Simulation summary

beta-CNb2, Mg_{Nb}, 1 in 18 | DFT-r2SCAN | electronic density of states near the Fermi level (within about 0.4 eV): 0.469 states/eV per atom
In4Al2N3P3 in Cm, neutral In vacancy (next to 3 N and 1 P), 36-atom cell | HSEsol | electronic density of states near the Fermi level (within about 0.4 eV): 0.184 states/eV per atom
O4Ti3 in I4/mmm, F_{O} (4-fold site), 1 in 20 | DFT-r2SCAN | electronic density of states near the Fermi level (within about 0.4 eV): 0.384 states/eV per atom
L12 Co3Ta in Pm-3m, Sn_{Co}, 1 in 24 | r²SCAN+rVV10 | electronic density of states near the Fermi level (within about 0.4 eV): 0.739 states/eV per atom
Ba6RhSb2 in P31m, neutral V_{Sb}, 27-atom cell | DFT-HSE06 | electronic density of states near the Fermi level (within about 0.4 eV): 0.762 states/eV per atom
PRuY in P-62m, Au_{Ru}, 1 in 9 | DFT-PBEsol | electronic density of states near the Fermi level (within about 0.4 eV): 0.418 states/eV per atom
Rh5W4Zn in P4/mmm, Ag_{Rh} (site 2 of 3), 20% Ag | OFR2 | electronic density of states near the Fermi level (within about 0.4 eV): 0.594 states/eV per atom
alpha-Sn | r²SCAN+rVV10 | electronic density of states near the Fermi level (within about 0.4 eV): 0.057 states/eV per atom
La3Pt2Si4 in C2/m | DFT-HSE06 | electronic density of states near the Fermi level (within about 0.4 eV): 0.446 states/eV per atom
Ni3Pb in Pm-3m | r²SCAN+rVV10 (remark: doubtful: the average over energy may be far from the value at the Fermi level itself, and can even change the other way) | electronic density of states near the Fermi level (within about 0.4 eV): 0.825 states/eV per atom
Ag2Pd in Pnma | WC | electronic density of states near the Fermi level (within about 0.4 eV): 0.370 states/eV per atom
C3N5Ta3W5 in Pm, neutral V_{N} (site 3 of 5), 32-atom cell | r²SCAN+SOC | electronic density of states near the Fermi level (within about 0.4 eV): 0.385 states/eV per atom
Ba2Cu3PdSb4 in P-4m2, neutral V_{Sb} (site 1 of 3), 30-atom cell | DFT-HSE06 | electronic density of states near the Fermi level (within about 0.4 eV): 0.332 states/eV per atom
Ge3Sb2SeTe5 in Cm, neutral Cu_{i}, 33-atom cell | vdW-DF-cx | electronic density of states near the Fermi level (within about 0.4 eV): 0.364 states/eV per atom
K2AgCuF6 in I4/mmm, neutral K vacancy, 30-atom cell | r²SCAN+D3(BJ) (remark: doubtful: the cells may differ in a second way, such as a distortion that only some of them made, so their differences needn't come from the stated change) | electronic density of states near the Fermi level (within about 0.4 eV): 0.298 states/eV per atom
Fe5PtPdNi in Pmm2 | DFT-r2SCAN | electronic density of states near the Fermi level (within about 0.4 eV): 0.654 states/eV per atom | spin polarization ratio near the Fermi energy: -62.44 % | highest spin magnetic moment among all atomic sites: 3.148 μ_B
Ag5MgPd6 in Cmmm | r²SCAN+D3(BJ)-ATM | electronic density of states near the Fermi level (within about 0.4 eV): 0.401 states/eV per atom
fluorite-type Al2Pt in Fm-3m, Bi_{Pt}, 1 in 16 | TM | electronic density of states near the Fermi level (within about 0.4 eV): 0.365 states/eV per atom
Al3AsB4N6 in R3m, Ge_{B} (site 1 of 4), 25% Ge | DFT-PBEsol | electronic density of states near the Fermi level (within about 0.4 eV): 0.170 states/eV per atom
AuGa2SrZn in I-4m2, neutral H_{i}, 25-atom cell | DFT-HSE06 | electronic density of states near the Fermi level (within about 0.4 eV): 0.341 states/eV per atom
HfNi2Si3 in C2/m, neutral C_{i}, 48-atom cell | rev-vdW-DF2 | electronic density of states near the Fermi level (within about 0.4 eV): 0.338 states/eV per atom
Al3Ge2Sc3Zn in P31m, neutral V_{Ge}, 27-atom cell | EV93 | electronic density of states near the Fermi level (within about 0.4 eV): 0.536 states/eV per atom
Au4Ba3 in R-3, neutral V_{Ba}, 28-atom cell | DFT-PBEsol | electronic density of states near the Fermi level (within about 0.4 eV): 0.461 states/eV per atom
AgPdV in C2/c | DFT-PBEsol | electronic density of states near the Fermi level (within about 0.4 eV): 0.850 states/eV per atom
AsHfPTi in P6_3mc, Se_{P}, 1 in 8 | HISS | electronic density of states near the Fermi level (within about 0.4 eV): 0.244 states/eV per atom
full-Heusler Co2GaHf, neutral Co_{Hf}, 32-atom cell | DFT-HSE06 | electronic density of states near the Fermi level (within about 0.4 eV): 0.442 states/eV per atom | spin polarization ratio near the Fermi energy: -16.03 % | net magnetic moment of the simulation cell (spin only): 21.07 μ_B | highest spin magnetic moment among all atomic sites: 2.187 μ_B
Ag4Sc5Si in P4/mmm | DFT-HSE06 | electronic density of states near the Fermi level (within about 0.4 eV): 0.600 states/eV per atom
Au4In2SbSn in Pmm2 | DFT (LDA) | electronic density of states near the Fermi level (within about 0.4 eV): 0.384 states/eV per atom
MgSb2 in Cmce | revTPSS (remark: doubtful) | electronic density of states near the Fermi level (within about 0.4 eV): 0.188 states/eV per atom
Co2Ni3Pt2 in C2/m | DFT-HSE06 (remark: doubtful: the run may have ended in a false, metastable or unconverged electronic or spin state) | electronic density of states near the Fermi level (within about 0.4 eV): 0.355 states/eV per atom | spin polarization ratio near the Fermi energy: -30.46 % | highest spin magnetic moment among all atomic sites: 2.095 μ_B
Co2Fe2MnNi7 in P-4m2, neutral C_{i}, 48-atom cell | DFT-PBEsol | electronic density of states near the Fermi level (within about 0.4 eV): 0.875 states/eV per atom | spin polarization ratio near the Fermi energy: -20.43 % | net magnetic moment of the simulation cell (spin only): 61.63 μ_B | highest spin magnetic moment among all atomic sites: 3.073 μ_B
CoO2Pt delafossite, Pb_{Co}, 1 in 7 | DFT-PBEsol | electronic density of states near the Fermi level (within about 0.4 eV): 0.354 states/eV per atom